Simulation summary

PET-OMat-S (machine-learned potential) predicts that rhombohedral CoNiSi₄ (R-3m) (-2% biaxial strain in the (0001) plane) has a volume of 12.7 Å³/atom. PBEsol gives hexagonal tungsten mononitride (P-6m2) (+1% uniaxial strain along [1-100], other dimensions held) a lowest optical phonon at the zone centre (negative if imaginary) of 466.6 cm⁻¹.